Fe1 Pd1 Si2 [No. 4], (001) facet, film 14.0 angstroms in thickness by optB86b-vdW (remark: doubtful) => workfunction 4.81 eV
Hf2 Se6 V1 [No. 12], atomically thin sheet, 2-layer slab by vdW-DF => workfunction 5.68 eV
IrNiSi2, (010) film, about 12 Å thick (on the ordered crystal's own axes), with Ru for the outermost Ir by GGA-PBE => workfunction 4.28 eV
Ni2GeSi [P21/m], (001) surface, 17.0 Å film by GGA-PBEsol => workfunction 4.54 eV
P1 Y1 [No. 225], (001) facet, film 5.6 angstroms in thickness by PBE+SOC => workfunction 3.79 eV
hexagonal close-packed Ni, (0001) facet, film 18.4 angstroms in thickness by revPBE => workfunction 4.93 eV [measured: Ni (fcc, Fm-3m): work function = 5.15 eV]
Ge1 Si1 W1, (110) slab, approximately 9 Å thick by rSCAN => workfunction 4.47 eV
S2 Sn3 [No. 11], atomically thin sheet, 1-layer-thick film by vdW-DF-cx => workfunction 4.46 eV
SbVSe4 [Imma], (110) surface, 7.7 Å film by GGA-PBE => workfunction 5.01 eV
WP2 [C2/m], (100) surface, 11.2 Å film by GGA-PBE => workfunction 4.68 eV
As2 Co1 Ni1 [No. 58], (001) facet, film 12.7 angstroms in thickness by GGA-PBE => workfunction 5.01 eV
Al1 B4 Ir4 Zn1 [No. 12], (110) facet, film 11.3 angstroms in thickness by GGA-PBE => workfunction 4.89 eV